Task: estimate the r2SCAN meta-GGA result for the (110) surface of Mn4CuAl5 in P4/mmm (5.8 Å film) (remark: doubtful).
Answer: surface energy per unit area 1.62 J/m2

Q: What does r2SCAN meta-GGA give for a neutral S-on-Sn antisite in a sheet of HfSnSSe3 (24-atom cell) (remark: doubtful)?
A: The IP is 6.32 eV.

Q: What does PET-OMAD-S+D3(BJ) (machine-learned potential) give for the (1 0 0) face of RbAu2AsS4 in I222, orthorhombic (9.3 Å film)?
A: The surface energy per unit area is 0.58 J/m2.

Task: estimate the DFT (PBEsol) result for a neutral vacancy on the Zn sublattice (V_Zn) (next to 12 Zn) in Zn7Al in C2/m, monoclinic (32-atom cell).
Answer: average DOS within approximately ±0.4 eV of the Fermi level 0.325 states/eV per atom